First-principles data

At the LDA level, Li4HI3 (Pm-3m) (remark: doubtful) shows an electron effective mass m* of 0.50 m0.
According to PBEsol, rocksalt strontium sulphide (Fm-3m) has an electron effective mass m* of 0.40 m0.